DFT results

formula; symmetry; case; functional; remark; defect formation energy [eV]
In2SnTe; I-42d; neutral In vacancy, 32-atom cell, from the pure elements; GGA-PBEsol; doubtful; 1.1